{"compound": "YIrPtSi2", "space_group": "P4/nmm", "method": "PET-MAD-S 1.6 (machine-learned potential)", "elastic stiffness c44 [GPa]": 50.61, "Poisson's ratio (Voigt–Reuss–Hill average)": 0.322, "longitudinal wave velocity of the polycrystalline aggregate [km s⁻¹]": 4.713, "transverse wave speed cT in a polycrystalline solid [km s⁻¹]": 2.416, "ΘD (elastic) [K]": 314.6}
{"compound": "(110)-oriented AgCuAl3 surface", "space_group": "No. 107", "system": "4.0 Å film", "method": "GGA-PBEsol", "remark": "doubtful", "DOS within ~0.2 eV of EF [states/eV per atom]": 0.470}